Calculated properties

Crystal; Symmetry; System; Theory; Remark; Surface energy γ [J/m²]; experimental value
tetragonal AgCuAuTaTe4; No. 111; (101) surface plane; r2SCAN+rVV10; may be polar; 0.63; -
Tl2CuVSe4; P2/c; (100) surface; r2SCAN+rVV10; -; 0.21; -
cubic TlCuMg24Cd6S32; No. 215; (110) surface plane; r2SCAN meta-GGA; -; 0.63; -
hexagonal Ti4AlO2; No. 194; (10-10) surface plane; r2SCAN meta-GGA; -; 1.82; -
monoclinic Fe8Ga; No. 12; (310) surface plane; r2SCAN meta-GGA; -; 2.36; -
ZrO2; Pca21; (110) surface; r2SCAN meta-GGA; -; 1.63; ZrO2 (monoclinic, P21/c): mean surface energy = 2.9 J/m² (surface enthalpy, hydrated surface, averaged over facets, calorimetry on nanoparticles)
monoclinic La2LuThN4; No. 10; (111) surface plane; r2SCAN meta-GGA; -; 0.86; -
monoclinic Ga(TeO3)(OH); No. 11; (001) surface plane; r2SCAN+rVV10; -; 0.39; -
monoclinic TlV8Se14S2; No. 6; (001) surface plane, differently terminated; r2SCAN meta-GGA; -; 0.06; -
triclinic Pt3Sn4Se4; No. 1; (010) surface plane; r2SCAN meta-GGA; -; 0.09; -
cubic RaB6; No. 221; (211) surface plane; r2SCAN+rVV10; -; 2.30; -
TaW30N48; P-31m; (10-11) surface; r2SCAN meta-GGA; -; 2.08; -
orthorhombic SmPt2Ge; No. 62; (100) surface plane; DFT-LDA; -; 1.52; -
triclinic Al5Cr2V5O18; No. 2; (1-10) surface plane; r2SCAN meta-GGA; -; 1.59; -
orthorhombic ordered Cd0.75Zn0.25Te; No. 31; (100) surface plane; r2SCAN+rVV10; -; 0.35; -
tetragonal Li3NbS4; No. 121; (001) surface plane; r2SCAN+rVV10; -; 0.42; -
Rb2Cu2ZrTe4; C222; (110) surface; r2SCAN+rVV10; -; 0.46; -
MgZn2O3; P63mc; (11-20) surface; r2SCAN meta-GGA; -; 1.28; -
cubic In3(PO4)2; No. 220; (100) surface plane; r2SCAN meta-GGA; -; 0.81; -
cubic Sr6SnO8; No. 225; (210) surface plane; r2SCAN meta-GGA; -; 0.99; -
monoclinic Na5Ta12N20; No. 12; (101) surface plane; r2SCAN meta-GGA; -; 1.03; -
cubic YbPtCu4; No. 216; (111) surface plane; r2SCAN meta-GGA; -; 1.43; -
orthorhombic Sc2CoAs; No. 59; (001) surface plane; r2SCAN meta-GGA; -; 0.70; -
cubic Fe4Co3Ir; No. 229; (100) surface plane; r2SCAN meta-GGA; -; 2.75; -